Calculated properties

ScRuZn5 (space group P4/mmm), +2.4% biaxial strain in the (001) plane | r2SCAN | unit-cell parameter a: 4.443 Å | lattice parameter c: 5.961 Å | crystal density: 6.673 g/cm³ | ⟨dNN⟩: 2.601 Å | shortest bond length from Sc to its first coordination sphere: 2.814 Å | perpendicular strain ε⊥ along the (001) normal: -3.407 %
AsOF (space group P2_1), initial structure: P21 | rev-vdW-DF2 | cell volume per atom: 16.5 Å3/atom
CrB-type NbB (space group Cmcm) | AM05 | reflectance R at λ = 589 nm: 52.74 % | refractive index at a wavelength of 589 nm: 3.203 | extinction coefficient κ (λ = 589 nm): 3.073 | refractive index at a wavelength of 193 nm: 2.000 | extinction coefficient κ (λ = 193 nm): 2.451
CaMn3SiGe3O12 (space group R-3) | PET-OMat-S (machine-learned potential) (remark: not the ground state) | frequency of the lowest Γ-point optical mode (negative values denote imaginary frequencies): -54.60 cm-1
C2H6N10O2 (space group P-1), at 2 GPa | r²SCAN+D3(BJ) | distance from hydrogen to the furthest atom in its first coordination sphere: 1.060 Å | volume change: -7.528 %
Ni2AuCuSn4 (space group P-31m) | r²SCAN+rVV10 | density of states N(E) averaged over approximately EF ± 0.4 eV: 0.407 states/eV per atom | configurational energy (P-3m1 ordering taken as zero): 9.399 meV per atom
LaAs2O4I (space group P4/mmm) | HSE06 | computed energy gap: 0.00 eV
titanium tantalum carbide (Ti4TaC5) (space group I4/m), under 10 GPa pressure | LDA | cell volume per atom: 9.6 Å3/atom
VPt2SSe5 (space group P3m1) | r²SCAN+rVV10 | magnetic moment: 0.14 μB per atom
Bi2O2S (space group Pnnm), at 4.5 GPa | PET-OMat-S (machine-learned potential) | cell volume per atom: 17.2 Å3/atom
TlSbSeTe (space group R3m) | PET-OMAD-S (machine-learned potential) | Voigt–Reuss–Hill shear modulus: 17.21 GPa | VRH-averaged elastic modulus E: 43.53 GPa | second-order elastic constant C11: 61.08 GPa | second-order elastic constant C12: 18.24 GPa | second-order elastic constant C13: 23.75 GPa | second-order elastic constant C33: 33.44 GPa
C36H22Br3N10 (space group P-1) | MS-PBEl (remark: doubtful: the run may have ended in a false, metastable or unconverged electronic or spin state) | highest spin moment of any atom: 0.000 μB
zirconium titanium silicide (Zr7TiSi8) (space group Cm) | r2SCAN | cell volume per atom: 17.3 Å3/atom
C2H4Sb4 (space group P2_1/c), -1% biaxial strain parallel to (010) | HSE06+D3(BJ) | computed energy gap: 0.00 eV
AgCuPS4 (space group I-4), +1.5% biaxial strain parallel to (001) | r2SCAN | E_strained − E_unstrained: 0.992 meV per atom | average in-plane normal stress (+ tensile, − compressive): 0.518 GPa
sodium aluminum nickel oxide (Na2AlNiO4) (space group P2/m), under 2 GPa pressure | PBEsol+SOC (remark: not the ground state) | highest spin moment of any atom: 0.760 μB | maximum absolute m_orb over all atomic sites: 0.042 μB